First-principles data

Q: What does r2SCAN give for Cu5P [Cmmm]?
A: The mean Bader effective charge QB of Cu is 0.12 e and the mean Bader effective charge QB of P is -0.62 e.